Simulation summary

With r2SCAN's bands fitted to HSE06's (with spin-orbit coupling), we obtain for Mg2Sb2Te5 (No. 164) (temperature: 900, bands: hse06, carriers: holes, doping: 19) a band gap of the bands used, in HSE06 with spin-orbit coupling of 0.76 eV. Calculations on SnCu2BaSe4 (No. 40) with r2SCAN's bands fitted to HSE06's (with spin-orbit coupling) yield a band gap of the bands used, in HSE06 with spin-orbit coupling of 1.50 eV. Calculations on InYTeSe (No. 160) (temperature: 300, bands: hse06, carriers: electrons, doping: 19) with r2SCAN's bands fitted to HSE06's (with spin-orbit coupling) yield a band gap of the bands used, in HSE06 with spin-orbit coupling of 0.44 eV. Calculations on Zr2LaNaN4 (No. 166) (temperature: 300, bands: hse06, carriers: electrons, doping: 19) with r2SCAN's bands fitted to HSE06's (with spin-orbit coupling) yield a band gap of the bands used, in HSE06 with spin-orbit coupling of 2.01 eV.